Relaxed structures from a DFT study of Al substituting for Si at the coincidence interface of tetragonal MoSi2(110) with Ru(0001)

They can include metastable forms and reference structures, such as a clean host or a free molecule. Learned potentials proposed many of the starting structures, and made any amorphous part.

A periodic cell (AlMo42Ru76Si83), relaxed in r2SCAN with the first 40 atoms held:
202
Lattice="11.2827 3.9183 0 2.2264 11.755 0 -0.1415 0.4858 22.0889" pbc="T T T"
Ru 4.517 6.763 18.339
Ru 7.718 11.385 18.328
Ru 2.118 11.882 18.348
Ru 8.414 4.146 18.404
Ru 5.794 4.339 18.433
Ru 3.049 4.601 18.406
Ru 10.044 6.391 18.44
Ru 10.327 11.201 18.42
Ru 9.198 13.716 18.431
Ru 4.152 2.087 18.53
Ru 1.459 2.294 18.458
Ru 1.868 7.049 18.457
Ru 11.603 8.72 18.48
Ru 8.821 8.961 18.473
Ru 7.291 6.722 18.571
Ru 6.128 9.218 18.63
Ru 3.401 9.275 18.559
Ru 4.854 11.588 18.589
Ru 11.992 13.379 18.613
Si 0.218 2.161 20.59
Si 4.746 4.825 20.564
Si 9.343 4.796 20.554
Si 2.537 6.048 20.6
Si 4.74 10 20.601
Si 9.266 10.03 20.606
Si 9.257 12.56 20.561
Mo 2.497 3.477 20.746
Mo 4.809 7.426 20.72
Si 2.464 8.647 20.668
Si 7.117 8.63 20.689
Mo 2.495 11.251 20.725
Mo 6.958 11.342 20.727
Mo 11.532 11.267 20.733
Si 4.717 12.712 20.682
Si 4.84 2.19 20.785
Mo 7.038 3.479 20.784
Si 7.064 5.976 20.786
Mo 9.29 7.379 20.767
Si 11.446 14.008 20.783
Si 11.501 8.676 20.881
Si 3.792 6.259 0.837
Si 6.017 10.169 0.843
Si 3.749 11.461 0.849
Si 8.259 11.471 0.843
Si 1.521 2.33 0.871
Si 6.063 2.342 0.899
Si 3.779 3.635 0.861
Si 8.306 3.632 0.868
Mo 1.533 4.947 0.882
Mo 6.032 4.948 0.886
Mo 10.563 4.934 0.888
Si 8.307 6.248 0.884
Si 1.505 7.546 0.864
Si 10.52 7.54 0.919
Si 6.033 7.557 0.865
Mo 3.774 8.852 0.865
Mo 8.276 8.873 0.87
Si 10.543 10.17 0.86
Mo 6.002 12.784 0.873
Mo 10.531 12.759 0.878
Si 12.806 14.081 0.876
Si 0.386 1.666 3.133
Mo 2.651 2.984 3.137
Mo 7.172 2.982 3.138
Si 4.915 4.295 3.139
Si 9.44 4.294 3.135
Si 2.639 5.59 3.141
Si 7.148 5.588 3.131
Mo 4.9 6.901 3.133
Mo 9.415 6.903 3.142
Si 2.652 8.212 3.121
Si 7.164 8.218 3.125
Si 11.689 8.215 3.14
Si 4.882 9.507 3.122
Si 9.398 9.512 3.131
Mo 2.633 10.815 3.133
Mo 7.144 10.822 3.131
Mo 11.665 10.817 3.136
Si 4.893 12.131 3.133
Si 9.409 12.128 3.132
Si 7.124 13.426 3.135
Si 11.645 13.42 3.126
Si 1.531 2.336 5.41
Si 6.051 2.341 5.402
Si 3.761 3.63 5.408
Si 8.287 3.633 5.397
Mo 1.513 4.943 5.394
Mo 6.03 4.943 5.388
Mo 10.554 4.938 5.392
Si 8.298 6.25 5.402
Si 3.775 6.253 5.387
Si 1.497 7.547 5.391
Si 6.008 7.547 5.388
Si 10.535 7.545 5.407
Mo 3.762 8.859 5.387
Mo 8.28 8.862 5.383
Si 6.027 10.178 5.396
Si 10.546 10.172 5.405
Si 3.747 11.469 5.396
Si 8.257 11.467 5.396
Mo 6.008 12.782 5.389
Mo 10.524 12.78 5.386
Si 12.798 14.091 5.393
Mo 7.166 2.999 7.649
Mo 4.879 6.897 7.641
Mo 9.402 6.879 7.626
Si 7.172 8.222 7.61
Mo 7.132 10.831 7.634
Mo 11.663 10.821 7.644
Si 11.633 13.419 7.629
Si 0.388 1.683 7.702
Mo 2.648 2.987 7.659
Si 4.911 4.297 7.664
Si 9.437 4.288 7.684
Si 2.627 5.586 7.687
Si 7.154 5.592 7.666
Si 2.635 8.209 7.666
Si 11.67 8.207 7.677
Si 4.891 9.516 7.656
Si 9.393 9.496 7.669
Mo 2.639 10.812 7.65
Si 4.888 12.141 7.679
Si 9.39 12.126 7.66
Si 7.118 13.434 7.651
Si 6.046 7.572 9.73
Si 10.492 10.279 9.845
Mo 10.517 12.768 9.836
Si 8.334 13.999 9.833
Si 12.718 14.054 9.832
Si 3.821 3.682 9.944
Mo 1.519 4.918 9.894
Mo 10.599 4.871 9.899
Mo 6.035 4.981 9.885
Al 10.455 7.62 9.947
Mo 3.774 8.855 9.874
Mo 8.207 8.892 9.866
Si 3.787 11.376 9.929
Mo 6 12.838 9.895
Si 1.514 2.352 10.035
Si 8.303 6.227 10.004
Si 3.743 6.28 10.014
Si 1.532 7.507 10.05
Si 6.047 10.171 10.024
Si 8.297 3.688 10.052
Si 8.206 11.465 10.062
Ru 5.584 2.862 12.017
Ru 10.281 9.504 12.045
Ru 3.648 12.498 12.023
Ru 2.882 3.052 12.057
Ru 11.468 7.042 12.111
Ru 5.968 7.526 12.134
Ru 2.128 10.241 12.091
Ru 7.236 5.047 12.201
Ru 4.419 5.281 12.161
Ru 8.745 7.283 12.152
Ru 3.234 7.73 12.213
Ru 7.529 9.859 12.191
Ru 4.82 10.033 12.16
Ru 11.769 11.904 12.183
Ru 9.148 12.1 12.217
Ru 10.592 14.292 12.185
Ru 9.85 4.862 12.294
Ru 1.757 5.564 12.285
Ru 6.39 12.201 12.268
Ru 4.208 2.102 14.242
Ru 7.303 6.665 14.247
Ru 4.572 6.846 14.245
Ru 11.578 8.702 14.245
Ru 6.094 9.119 14.244
Ru 10.393 11.124 14.238
Ru 2.189 11.798 14.244
Ru 11.961 13.462 14.25
Ru 9.15 13.702 14.246
Ru 1.497 2.307 14.255
Ru 8.46 4.148 14.343
Ru 5.782 4.37 14.274
Ru 3.012 4.558 14.265
Ru 10.047 6.468 14.27
Ru 1.827 7.09 14.343
Ru 8.837 8.91 14.266
Ru 3.382 9.336 14.272
Ru 7.661 11.378 14.335
Ru 4.902 11.601 14.27
Ru 2.903 2.993 16.347
Ru 9.903 4.87 16.292
Ru 4.456 5.238 16.279
Ru 11.783 11.878 16.346
Ru 9.107 12.101 16.279
Ru 5.604 2.784 16.368
Ru 7.171 5.124 16.384
Ru 1.712 5.483 16.375
Ru 11.471 7.127 16.378
Ru 8.723 7.341 16.355
Ru 5.987 7.552 16.385
Ru 3.274 7.774 16.354
Ru 10.258 9.58 16.377
Ru 7.507 9.775 16.363
Ru 4.795 10.013 16.37
Ru 2.075 10.224 16.379
Ru 6.318 12.282 16.379
Ru 3.609 12.479 16.35
Ru 10.645 14.298 16.372

A slab (AlMo42Ru76Si83), relaxed in r2SCAN with the first 40 atoms held:
202
Lattice="11.2827 3.9183 0 2.2264 11.755 0 0 0 32.8" pbc="T T F"
Ru 11.174 4.045 12.641
Ru 4.517 6.763 12.632
Ru 7.718 11.385 12.621
Ru 8.414 4.146 12.697
Ru 5.794 4.339 12.726
Ru 3.049 4.601 12.699
Ru 10.044 6.391 12.733
Ru 10.327 11.201 12.713
Ru 9.198 13.716 12.724
Ru 4.152 2.087 12.823
Ru 1.459 2.294 12.751
Ru 1.868 7.049 12.75
Ru 11.603 8.72 12.773
Ru 8.821 8.961 12.766
Ru 7.291 6.722 12.864
Ru 6.128 9.218 12.923
Ru 3.401 9.275 12.852
Ru 4.854 11.588 12.882
Ru 11.992 13.379 12.906
Si 9.343 4.796 14.847
Si 4.746 4.825 14.857
Si 2.537 6.048 14.893
Si 11.501 6.079 14.883
Si 4.74 10 14.894
Si 9.266 10.03 14.899
Si 9.257 12.56 14.854
Si 2.491 0.957 14.975
Mo 2.497 3.477 15.039
Mo 4.809 7.426 15.013
Si 2.464 8.647 14.961
Si 7.117 8.63 14.982
Mo 2.495 11.251 15.018
Mo 6.958 11.342 15.02
Mo 11.532 11.267 15.026
Si 4.84 2.19 15.078
Mo 7.038 3.479 15.077
Si 7.064 5.976 15.079
Mo 9.29 7.379 15.06
Si 11.446 14.008 15.076
Si 11.501 8.676 15.174
Ru 1.373 0.729 6.51
Ru 5.635 2.796 6.506
Ru 2.915 3 6.504
Ru 9.91 4.867 6.517
Ru 7.189 5.071 6.509
Ru 4.447 5.258 6.514
Ru 1.715 5.476 6.503
Ru 11.454 7.127 6.505
Ru 8.716 7.33 6.508
Ru 5.991 7.542 6.51
Ru 3.256 7.749 6.51
Ru 10.263 9.6 6.506
Ru 7.522 9.809 6.509
Ru 4.792 10.016 6.499
Ru 2.057 10.22 6.509
Ru 11.8 11.878 6.504
Ru 9.079 12.08 6.517
Ru 6.333 12.277 6.509
Ru 10.611 14.334 6.507
Ru 4.211 2.101 8.54
Ru 1.479 2.312 8.54
Ru 11.229 3.955 8.534
Ru 8.477 4.163 8.546
Ru 5.771 4.367 8.541
Ru 3.005 4.573 8.526
Ru 10.03 6.458 8.531
Ru 7.293 6.657 8.546
Ru 4.568 6.859 8.533
Ru 1.827 7.06 8.54
Ru 11.568 8.707 8.526
Ru 8.835 8.914 8.539
Ru 6.092 9.121 8.539
Ru 3.371 9.335 8.531
Ru 10.39 11.171 8.527
Ru 7.628 11.384 8.538
Ru 4.909 11.586 8.537
Ru 11.926 13.449 8.546
Ru 9.183 13.671 8.539
Ru 1.383 0.717 10.646
Ru 2.902 2.999 10.631
Ru 9.895 4.87 10.579
Ru 4.45 5.242 10.569
Ru 8.72 7.341 10.645
Ru 3.259 7.77 10.639
Ru 7.504 9.788 10.649
Ru 11.8 11.87 10.638
Ru 9.089 12.091 10.573
Ru 5.611 2.781 10.662
Ru 7.18 5.116 10.666
Ru 1.713 5.49 10.664
Ru 11.46 7.13 10.671
Ru 5.987 7.553 10.669
Ru 10.257 9.593 10.674
Ru 4.79 10.015 10.657
Ru 2.063 10.216 10.676
Ru 6.318 12.282 10.669
Ru 10.644 14.311 10.664
Si 3.642 4.118 17.243
Si 8.167 4.114 17.25
Si 3.656 6.744 17.221
Si 5.896 8.04 17.248
Si 5.881 10.652 17.229
Si 10.405 10.653 17.244
Si 3.611 11.943 17.232
Si 12.65 11.949 17.247
Si 8.121 11.954 17.228
Mo 3.638 1.512 17.258
Si 1.383 2.813 17.252
Si 5.926 2.824 17.282
Mo 1.396 5.43 17.265
Mo 5.894 5.432 17.27
Mo 10.424 5.417 17.272
Si 8.169 6.732 17.266
Si 10.382 8.024 17.3
Mo 3.637 9.336 17.252
Mo 8.139 9.357 17.256
Mo 10.393 13.242 17.263
Si 12.668 14.564 17.26
Si 4.764 2.149 19.522
Mo 2.518 3.465 19.519
Mo 7.037 3.462 19.523
Si 4.782 4.777 19.521
Si 9.303 4.772 19.515
Si 2.508 6.074 19.524
Si 7.015 6.07 19.515
Si 11.535 6.064 19.513
Mo 4.767 7.383 19.522
Mo 9.28 7.383 19.526
Si 2.519 8.694 19.51
Si 7.028 8.7 19.516
Si 11.554 8.697 19.519
Si 4.75 9.988 19.511
Si 9.26 9.992 19.522
Mo 2.498 11.295 19.521
Mo 7.01 11.302 19.52
Mo 11.531 11.298 19.52
Si 4.758 12.609 19.522
Si 9.274 12.608 19.522
Si 11.511 13.9 19.512
Mo 3.649 1.503 21.783
Si 1.398 2.812 21.777
Si 5.915 2.81 21.782
Si 3.638 4.112 21.779
Si 8.158 4.11 21.78
Mo 1.384 5.423 21.773
Mo 5.902 5.42 21.776
Mo 10.419 5.419 21.772
Si 3.649 6.735 21.782
Si 8.161 6.731 21.783
Si 5.888 8.031 21.789
Si 10.405 8.028 21.78
Mo 3.634 9.341 21.782
Mo 8.147 9.337 21.782
Si 5.893 10.65 21.791
Si 10.408 10.65 21.778
Si 3.619 11.946 21.792
Si 8.127 11.944 21.796
Si 12.652 11.949 21.775
Mo 10.395 13.257 21.776
Si 12.661 14.567 21.78
Mo 2.515 3.469 24.014
Mo 7.039 3.465 24.022
Mo 4.767 7.374 24.029
Mo 9.29 7.37 24.014
Mo 2.492 11.298 24.029
Mo 7.028 11.306 24.026
Mo 11.531 11.297 24.014
Si 4.762 2.152 24.068
Si 4.792 4.778 24.055
Si 9.307 4.773 24.058
Si 2.494 6.067 24.058
Si 7.015 6.068 24.058
Si 11.534 6.059 24.053
Si 2.515 8.693 24.056
Si 7.038 8.706 24.097
Si 11.555 8.695 24.052
Si 4.738 9.979 24.098
Si 9.263 9.977 24.065
Si 4.778 12.607 24.097
Si 9.277 12.61 24.068
Si 11.505 13.898 24.06
Mo 3.648 1.582 26.248
Mo 1.379 5.42 26.215
Mo 5.904 5.428 26.215
Mo 10.427 5.41 26.213
Mo 3.569 9.303 26.235
Mo 8.216 9.291 26.247
Mo 10.382 13.252 26.218
Si 1.403 2.82 26.273
Si 5.937 2.829 26.284
Si 3.617 4.126 26.266
Si 8.133 4.096 26.293
Si 3.672 6.725 26.29
Si 8.187 6.724 26.279
Si 5.854 8.031 26.322
Si 10.408 8 26.267
Si 10.428 10.666 26.28
Si 3.605 11.917 26.319
Si 8.088 11.918 26.333
Si 12.61 11.928 26.279
Si 12.658 14.582 26.289
Al 5.89 10.645 26.43

A slab (AlMo42Ru76Si83), relaxed in r2SCAN with the first 40 atoms held:
202
Lattice="11.2827 3.9183 0 2.2264 11.755 0 0 0 32.8" pbc="T T F"
Ru 11.174 4.045 12.641
Ru 4.517 6.763 12.632
Ru 7.718 11.385 12.621
Ru 8.414 4.146 12.697
Ru 5.794 4.339 12.726
Ru 3.049 4.601 12.699
Ru 10.044 6.391 12.733
Ru 10.327 11.201 12.713
Ru 9.198 13.716 12.724
Ru 4.152 2.087 12.823
Ru 1.459 2.294 12.751
Ru 1.868 7.049 12.75
Ru 11.603 8.72 12.773
Ru 8.821 8.961 12.766
Ru 7.291 6.722 12.864
Ru 6.128 9.218 12.923
Ru 3.401 9.275 12.852
Ru 4.854 11.588 12.882
Ru 11.992 13.379 12.906
Si 9.343 4.796 14.847
Si 4.746 4.825 14.857
Si 2.537 6.048 14.893
Si 11.501 6.079 14.883
Si 4.74 10 14.894
Si 9.266 10.03 14.899
Si 9.257 12.56 14.854
Si 2.491 0.957 14.975
Mo 2.497 3.477 15.039
Mo 4.809 7.426 15.013
Si 2.464 8.647 14.961
Si 7.117 8.63 14.982
Mo 2.495 11.251 15.018
Mo 6.958 11.342 15.02
Mo 11.532 11.267 15.026
Si 4.84 2.19 15.078
Mo 7.038 3.479 15.077
Si 7.064 5.976 15.079
Mo 9.29 7.379 15.06
Si 11.446 14.008 15.076
Si 11.501 8.676 15.174
Ru 1.372 0.729 6.511
Ru 5.635 2.796 6.507
Ru 2.914 2.999 6.504
Ru 9.909 4.867 6.518
Ru 7.189 5.071 6.51
Ru 4.446 5.258 6.514
Ru 1.715 5.476 6.504
Ru 11.454 7.127 6.505
Ru 8.715 7.33 6.509
Ru 5.991 7.542 6.51
Ru 3.256 7.749 6.511
Ru 10.263 9.6 6.506
Ru 7.521 9.809 6.509
Ru 4.792 10.016 6.499
Ru 2.057 10.22 6.51
Ru 11.8 11.877 6.505
Ru 9.079 12.08 6.518
Ru 6.332 12.277 6.51
Ru 10.61 14.334 6.508
Ru 4.21 2.101 8.541
Ru 1.479 2.312 8.54
Ru 11.229 3.955 8.535
Ru 8.477 4.163 8.547
Ru 5.771 4.367 8.541
Ru 3.005 4.572 8.527
Ru 10.029 6.458 8.531
Ru 7.293 6.658 8.547
Ru 4.568 6.859 8.534
Ru 1.827 7.06 8.541
Ru 11.568 8.707 8.527
Ru 8.835 8.914 8.539
Ru 6.091 9.121 8.54
Ru 3.371 9.335 8.532
Ru 10.39 11.171 8.528
Ru 7.628 11.384 8.539
Ru 4.909 11.585 8.537
Ru 11.926 13.449 8.547
Ru 9.183 13.671 8.54
Ru 1.383 0.717 10.646
Ru 2.901 2.999 10.631
Ru 9.895 4.87 10.579
Ru 4.45 5.242 10.569
Ru 8.72 7.341 10.645
Ru 3.259 7.77 10.639
Ru 7.504 9.788 10.649
Ru 11.8 11.87 10.638
Ru 9.088 12.091 10.573
Ru 5.611 2.782 10.662
Ru 7.18 5.115 10.666
Ru 1.713 5.489 10.664
Ru 11.46 7.13 10.671
Ru 5.987 7.553 10.669
Ru 10.257 9.593 10.674
Ru 4.789 10.015 10.657
Ru 2.063 10.216 10.676
Ru 6.318 12.282 10.669
Ru 10.644 14.311 10.664
Si 3.642 4.119 17.243
Si 3.656 6.745 17.222
Si 5.895 8.041 17.249
Mo 3.636 9.338 17.248
Si 5.88 10.653 17.227
Si 10.405 10.654 17.244
Si 3.61 11.945 17.232
Si 12.65 11.95 17.247
Si 8.121 11.956 17.227
Mo 3.637 1.513 17.256
Si 1.382 2.814 17.253
Si 5.926 2.826 17.283
Si 8.167 4.116 17.252
Mo 1.395 5.432 17.264
Mo 5.893 5.433 17.268
Mo 10.424 5.419 17.272
Si 8.168 6.733 17.268
Si 10.381 8.025 17.301
Mo 8.138 9.358 17.255
Mo 10.393 13.242 17.261
Si 12.666 14.566 17.26
Si 4.764 2.154 19.518
Mo 2.515 3.466 19.518
Mo 7.039 3.462 19.522
Si 4.78 4.779 19.526
Si 9.3 4.775 19.522
Si 2.506 6.076 19.526
Si 7.014 6.073 19.517
Si 11.534 6.067 19.514
Mo 4.764 7.388 19.519
Mo 9.279 7.387 19.529
Si 2.516 8.695 19.508
Si 7.026 8.701 19.516
Si 11.553 8.699 19.522
Si 4.748 9.988 19.508
Si 9.261 9.995 19.519
Mo 2.497 11.299 19.518
Mo 7.009 11.306 19.515
Mo 11.531 11.3 19.52
Si 4.757 12.612 19.518
Si 9.275 12.612 19.52
Si 11.51 13.905 19.513
Mo 3.649 1.503 21.778
Si 1.398 2.817 21.78
Si 5.911 2.814 21.781
Si 3.638 4.114 21.785
Si 8.145 4.127 21.802
Mo 1.382 5.426 21.778
Mo 5.882 5.413 21.751
Mo 10.423 5.425 21.776
Si 3.643 6.736 21.782
Si 8.165 6.738 21.796
Si 5.889 8.017 21.797
Si 10.405 8.036 21.787
Mo 3.629 9.345 21.774
Mo 8.149 9.349 21.776
Si 5.892 10.649 21.777
Si 10.41 10.656 21.781
Si 3.616 11.948 21.78
Si 8.131 11.951 21.779
Si 12.651 11.953 21.778
Mo 10.396 13.261 21.775
Si 12.656 14.573 21.778
Mo 7.028 3.424 24.031
Mo 2.522 3.467 24.024
Mo 4.727 7.399 24.03
Mo 9.315 7.403 24.039
Mo 2.496 11.304 24.026
Mo 7.012 11.299 24.026
Mo 11.529 11.307 24.025
Si 4.76 2.15 24.062
Si 4.81 4.794 24.078
Si 9.315 4.786 24.066
Si 2.493 6.067 24.063
Al 7.028 6.079 24.073
Si 11.536 6.071 24.067
Si 2.519 8.699 24.062
Si 7.043 8.705 24.065
Si 11.558 8.703 24.066
Si 4.74 9.988 24.063
Si 9.263 9.991 24.066
Si 4.768 12.618 24.061
Si 9.284 12.619 24.064
Si 11.508 13.904 24.064
Mo 3.648 1.503 26.222
Mo 1.38 5.426 26.226
Mo 10.428 5.418 26.232
Mo 3.631 9.348 26.228
Mo 8.148 9.357 26.231
Mo 10.402 13.261 26.23
Si 1.423 2.829 26.295
Si 5.935 2.803 26.298
Si 3.615 4.101 26.289
Si 8.113 4.127 26.273
Mo 5.861 5.402 26.3
Si 3.643 6.757 26.297
Si 8.191 6.753 26.316
Si 5.873 7.991 26.274
Si 10.385 8.022 26.31
Si 5.91 10.662 26.292
Si 10.43 10.671 26.29
Si 3.597 11.941 26.295
Si 8.111 11.941 26.294
Si 12.633 11.941 26.291
Si 12.679 14.581 26.292

A slab (AlMo42Ru76Si83), relaxed in r2SCAN with the first 40 atoms held:
202
Lattice="11.2827 3.9183 0 2.2264 11.755 0 0 0 32.8" pbc="T T F"
Ru 11.174 4.045 12.641
Ru 4.517 6.763 12.632
Ru 7.718 11.385 12.621
Ru 8.414 4.146 12.697
Ru 5.794 4.339 12.726
Ru 3.049 4.601 12.699
Ru 10.044 6.391 12.733
Ru 10.327 11.201 12.713
Ru 9.198 13.716 12.724
Ru 4.152 2.087 12.823
Ru 1.459 2.294 12.751
Ru 1.868 7.049 12.75
Ru 11.603 8.72 12.773
Ru 8.821 8.961 12.766
Ru 7.291 6.722 12.864
Ru 6.128 9.218 12.923
Ru 3.401 9.275 12.852
Ru 4.854 11.588 12.882
Ru 11.992 13.379 12.906
Si 9.343 4.796 14.847
Si 4.746 4.825 14.857
Si 2.537 6.048 14.893
Si 11.501 6.079 14.883
Si 4.74 10 14.894
Si 9.266 10.03 14.899
Si 9.257 12.56 14.854
Si 2.491 0.957 14.975
Mo 2.497 3.477 15.039
Mo 4.809 7.426 15.013
Si 2.464 8.647 14.961
Si 7.117 8.63 14.982
Mo 2.495 11.251 15.018
Mo 6.958 11.342 15.02
Mo 11.532 11.267 15.026
Si 4.84 2.19 15.078
Mo 7.038 3.479 15.077
Si 7.064 5.976 15.079
Mo 9.29 7.379 15.06
Si 11.446 14.008 15.076
Si 11.501 8.676 15.174
Al 9.175 13.646 4.692
Ru 1.366 0.735 6.51
Ru 5.552 2.857 6.478
Ru 2.913 2.995 6.506
Ru 9.908 4.863 6.521
Ru 7.19 5.08 6.506
Ru 4.448 5.26 6.514
Ru 1.709 5.471 6.503
Ru 11.454 7.127 6.502
Ru 8.723 7.329 6.509
Ru 5.976 7.533 6.508
Ru 3.254 7.763 6.508
Ru 10.263 9.602 6.507
Ru 7.521 9.811 6.511
Ru 4.806 10.009 6.495
Ru 2.058 10.217 6.508
Ru 11.812 11.865 6.503
Ru 9.066 11.977 6.499
Ru 6.319 12.272 6.507
Ru 10.701 14.389 6.481
Ru 1.474 2.311 8.541
Ru 11.234 3.954 8.536
Ru 5.776 4.378 8.55
Ru 3.002 4.574 8.527
Ru 10.031 6.461 8.533
Ru 7.293 6.661 8.54
Ru 4.561 6.862 8.534
Ru 1.83 7.059 8.533
Ru 11.57 8.703 8.527
Ru 8.835 8.908 8.54
Ru 6.09 9.113 8.539
Ru 3.377 9.338 8.531
Ru 10.403 11.168 8.539
Ru 7.615 11.381 8.549
Ru 4.904 11.585 8.53
Ru 9.182 13.671 8.52
Ru 4.206 2.091 8.55
Ru 8.471 4.171 8.557
Ru 11.932 13.441 8.553
Ru 1.385 0.715 10.649
Ru 2.899 3.001 10.631
Ru 9.898 4.868 10.58
Ru 4.447 5.241 10.571
Ru 8.716 7.34 10.648
Ru 3.256 7.77 10.641
Ru 7.504 9.784 10.649
Ru 11.8 11.87 10.642
Ru 9.087 12.095 10.566
Ru 5.616 2.78 10.656
Ru 7.18 5.114 10.671
Ru 1.714 5.492 10.666
Ru 11.46 7.13 10.672
Ru 5.989 7.551 10.671
Ru 10.256 9.589 10.675
Ru 4.79 10.016 10.659
Ru 2.064 10.216 10.676
Ru 6.319 12.28 10.674
Ru 10.638 14.308 10.659
Si 3.641 4.12 17.243
Si 8.167 4.116 17.25
Si 3.655 6.745 17.222
Si 5.895 8.041 17.249
Mo 3.636 9.337 17.249
Si 5.88 10.653 17.229
Si 10.404 10.655 17.246
Si 3.611 11.945 17.232
Si 12.649 11.95 17.248
Si 8.121 11.956 17.227
Mo 3.637 1.513 17.255
Si 1.382 2.814 17.253
Si 5.925 2.825 17.283
Mo 1.395 5.432 17.264
Mo 5.893 5.433 17.269
Mo 10.423 5.418 17.27
Si 8.168 6.734 17.267
Si 10.381 8.026 17.301
Mo 8.138 9.358 17.254
Mo 10.393 13.243 17.261
Si 12.667 14.566 17.261
Si 4.762 2.152 19.52
Mo 2.515 3.469 19.517
Mo 7.035 3.464 19.521
Si 4.779 4.78 19.522
Si 9.301 4.776 19.515
Si 2.505 6.077 19.527
Si 7.013 6.073 19.516
Si 11.534 6.068 19.513
Mo 4.764 7.386 19.521
Mo 9.279 7.386 19.525
Si 2.518 8.696 19.511
Si 7.027 8.703 19.516
Si 11.552 8.7 19.523
Si 4.749 9.99 19.508
Si 9.259 9.996 19.523
Mo 2.497 11.298 19.518
Mo 7.01 11.306 19.513
Mo 11.531 11.3 19.521
Si 4.757 12.612 19.521
Si 9.272 12.61 19.523
Si 11.511 13.903 19.512
Mo 3.641 1.514 21.773
Si 1.395 2.815 21.781
Si 5.912 2.812 21.778
Si 3.633 4.113 21.781
Si 8.156 4.113 21.78
Mo 1.382 5.427 21.778
Mo 5.899 5.421 21.774
Mo 10.415 5.429 21.769
Si 3.646 6.737 21.784
Si 8.155 6.739 21.785
Si 5.886 8.036 21.789
Si 10.401 8.036 21.785
Mo 3.637 9.347 21.783
Mo 8.148 9.336 21.773
Si 5.893 10.656 21.776
Si 10.41 10.655 21.783
Si 8.127 11.949 21.802
Si 3.619 11.952 21.79
Si 12.654 11.954 21.784
Mo 10.4 13.262 21.768
Si 12.66 14.573 21.775
Mo 2.509 3.464 24.023
Mo 7.036 3.461 24.015
Mo 4.766 7.361 24.022
Mo 9.271 7.391 24.019
Mo 2.482 11.318 24.016
Mo 7.045 11.321 23.978
Mo 11.545 11.306 24.025
Si 4.756 2.138 24.067
Si 4.78 4.765 24.055
Si 9.298 4.785 24.05
Si 2.497 6.068 24.071
Si 7.008 6.065 24.06
Si 11.523 6.078 24.057
Si 2.541 8.711 24.071
Si 7.008 8.727 24.093
Si 11.546 8.706 24.066
Si 4.765 10.001 24.091
Si 9.248 9.992 24.069
Si 4.776 12.586 24.094
Si 9.289 12.615 24.058
Si 11.521 13.91 24.053
Mo 3.625 1.468 26.24
Mo 1.377 5.431 26.224
Mo 5.888 5.373 26.21
Mo 10.383 5.465 26.206
Mo 8.097 9.347 26.238
Mo 3.675 9.372 26.226
Mo 10.427 13.257 26.204
Si 1.383 2.827 26.28
Si 5.948 2.781 26.278
Si 3.617 4.028 26.282
Si 8.136 4.095 26.272
Si 3.676 6.737 26.293
Si 8.137 6.738 26.274
Si 5.868 7.963 26.328
Si 10.317 8.069 26.278
Si 10.419 10.678 26.277
Si 8.122 11.94 26.261
Si 3.552 11.981 26.319
Si 12.696 11.981 26.274
Si 12.688 14.615 26.293
